First-principles data

r²SCAN+rVV10 gives Zn₃O₂Se (Cmc2₁) an energy of formation of -1.32 eV/atom.